According to rev-vdW-DF2, solid Ga2(NHtBu)2(NMe2)4 (molecular crystal, space group P21/c, 2 formula units per primitive cell, hypothetical packing copied from the Al analogue) has a d_avg(Ga–N) of 1.950 Å, a shortest nonbonded H...H distance between molecules of 2.11 Å, a shortest C···H contact between neighbouring molecules of 2.80 Å and a shortest N···H contact between neighbouring molecules of 2.92 Å.